DFT results

compound  symmetry  system  method  result
K2Cu2HfTe4  C222  hydrogen in an interstitial position (H_{i})  the study of a defect (r2SCAN, against HSE06's band edges)  formation energy of H_i⁺ at the VBM 1.30 eV; defect formation energy at mid-gap under the most favorable growth conditions 1.64 eV
NbSn3  P4_2/mnm  -  PBEsol  crystallographic density D_x 7.45 g/cc; energy relative to the most stable decomposition products 39 meV/atom; total density of states (TDOS) at E_F 0.53 per eV per atom